Simulation summary

With vdW-DF-cx, we obtain for Mn2FeZn in P4/mmm, tetragonal a D(E) averaged from about 0.2 eV below to about 0.2 eV above E_F of 0.817 states/eV per atom, a mean Fermi velocity ⟨v_F⟩ of 2.551 10⁵ m/s, a spin polarization near E_F of 31.08 % and a highest spin moment of any atom of 2.227 μ_B.

With r²SCAN+D3(BJ)-ATM, we obtain for LuTiNO2 in I2_12_12_1, orthorhombic an E_form of -2.96 eV atom⁻¹.

With r2SCAN meta-GGA, we obtain for BaNi2P2 in I4/mmm, tetragonal (+3.6% biaxial strain in the (001) plane, other dimensions held) a lowest zone-center optical phonon frequency (negative if imaginary) of 53.07 1/cm.

Calculations on CdZn4S2Te3 in R3m, rhombohedral (-0.8% biaxial strain in the (10-10) plane) with DFT (PBEsol) yield a strain energy E_s of 0.997 meV atom⁻¹ and a half-trace of the in-plane stress tensor (compression negative) of -0.789 GPa.